Calculated properties

| crystal | system | method | remark | stable charge state in the p-type limit (E_F at the top of the 4H-SiC valence band) [e] | stable defect charge in the n-type limit (E_F = E_CBM) of 4H-SiC [e] |
|---|---|---|---|---|---|
| near-interfacial C_i defect in the SiO2-on-4H-SiC(1-100) structure | 1.1 Å into the amorphous SiO2 from interface 1, bonded to 1 C + 1 O at charge +2, bonded to 1 O at charge -2 | HSE | one site in one model; shallow levels aren't counted; includes a wider rearrangement of the stack; its rebonding leaves an atom further out short of a bond | 1 | -1 |